First-principles data

| Crystal | Space group | Method | Result |
|---|---|---|---|
| tetragonal Au2 In1 Ni2 | P4/mbm | r2SCAN | formation enthalpy 0.00 eV per atom |
| tetragonal Ir1 Pt6 Rh1 | P4/mmm | r2SCAN | Bader partial charge averaged over Rh sites 0.24 e; Bader partial charge averaged over Ir sites 0.16 e; Bader partial charge averaged over Pt sites -0.07 e |